Simulation summary

formula  symmetry  system  theory  result
HfMn2P2  I4/mmm  -  DFT-r2SCAN  density of electronic states g(E) within roughly 0.2 eV on either side of the Fermi level 0.646 states/eV per atom; polycrystalline shear modulus in the Voigt-Reuss-Hill approximation 110.1 GPa; Young's modulus (Voigt–Reuss–Hill average) 283.0 GPa; elastic stiffness coefficient c11 370.5 GPa; elastic stiffness coefficient c12 134.8 GPa; elastic stiffness coefficient c13 152.2 GPa
Bi2Ge2O7  Fd-3m, no. 227  cell parameters taken from Bi2Sn2O7  r2SCANh  theoretical bandgap energy 2.80 eV